Simulation summary

Q: What does r2SCAN give for K2TaF7 (space group Pnma)?
A: The d_NN(Ta–F) is 1.95 Å and the d_NN(K–F) is 2.69 Å.

Q: What does r2SCAN give for tetragonal BMgPdRh₂ (space group #123)?
A: The formation energy from the elements is -0.43 eV/atom.

Task: estimate the r2SCAN result for monoclinic BiCa₈In₂ (space group #12).
Answer: Ca 3d projected DOS at the Fermi level (states/eV per Ca atom) 0.48, In 5s projected DOS at the Fermi level (states/eV per In atom) 0.026, In 5p projected DOS at the Fermi level (states/eV per In atom) 0.24, Bi 6s projected DOS at the Fermi level (states/eV per Bi atom) 0.025 and Bi 6p projected DOS at the Fermi level (states/eV per Bi atom) 0.13

Task: estimate the r2SCAN result for trigonal ordered Cd₀.₅Zn₀.₅O (space group #156).
Answer: m_e* 0.12 m_0

Q: What does r2SCAN+U+rVV10 shifted to the HSE06 gap give for Tl2VBr5Cl (space group I4mm)?
A: The ordinary index n_o at 589 nm (E ⊥ c) is 2.82 and the RI at 589 nm (along c) is 3.00.

Q: What does r2SCAN give for AcScMoO6 (space group P312)?
A: The d_NN(Mo–O) is 1.92 Å, the d_NN(Sc–O) is 2.08 Å and the d_NN(Ac–O) is 2.54 Å.

Task: estimate the r2SCAN result for rhombohedral Au₄InZn₂ (space group #166).
Answer: L* 93, a* (CIELAB colour) 1, CIE 1976 b* coordinate 4 and CIELAB chroma 4

Q: What does r2SCAN give for rhombohedral Ga₁₃Mg₂ (space group #166)?
A: The ħω_p (intraband, unscreened) is 4.66 eV, the minimum Drude plasma frequency over polarization directions is 3.88 eV, the lowest volume plasmon energy E_p is 13.56 eV, the LSPR quality factor −ε′/ε″ (λ = 633 nm) is 0.38, the total solar absorptance of an opaque surface is 26 % and the daylight transmittance of a 10 nm film is 9 %.

Q: What does r2SCAN give for monoclinic CoIr₆Pt (space group #12)?
A: The volume is 14.0 Å3/atom.

Task: estimate the r2SCAN+rVV10 result for rhombohedral AsBi₃Te₆ (space group #160).
Answer: m_h* (ab plane) 0.25 m_0 and c-axis hole effective mass 0.48 m_0

Q: What does r2SCAN give for rhombohedral Ga₃ZnZr₂ (space group #166)?
A: The zirconium site moment is 0.19 μ_B.

Task: estimate the r2SCAN+rVV10 result for monoclinic Bi₂PtSr₂ (space group #12).
Answer: Sr 4d projected DOS at the Fermi level (states/eV per Sr atom) 0.23, Pt 5d projected DOS at the Fermi level (states/eV per Pt atom) 0.27, Bi 6s projected DOS at the Fermi level (states/eV per Bi atom) 0.032 and Bi 6p projected DOS at the Fermi level (states/eV per Bi atom) 0.44